When Zn₄OTe₂S (No. 111) is calculated with MS2 (remark: doubtful: it includes the strain energy of another functional's geometry), the energy of mixing from Zn4OS3 and Zn4OTe3 in the P-43m structure is 44.31 meV/atom.